* Na2Co5O10 in P1: r2SCAN+U theoretical energy band gap 1.47 eV
* tetragonal Pb2NiF6 in I4/mmm, No. 139: r2SCAN meta-GGA volume 13.5 Å³/atom
* triclinic Li4Cu3Cr6Se12 in P1, No. 1: r2SCAN+rVV10 net magnetic moment μ 0.76 Bohr magnetons per atom
* triclinic NiF3 in P-1, No. 2: r2SCAN+U volume 10.7 Å³/atom
* Bi2AlI5 in P21/m: r2SCAN+rVV10 net magnetic moment μ 0.00 Bohr magnetons per atom
* tetragonal AgTcO4 in I-42m, No. 121: r2SCAN+rVV10 formation energy -1.19 eV per atom
* orthorhombic ScTiFe4Si4 in Pmc21, No. 26: r2SCAN meta-GGA net magnetic moment μ 0.00 Bohr magnetons per atom
* tetragonal LiInO2 in I-42d, No. 122: DFT (PBE) formation energy -1.66 eV per atom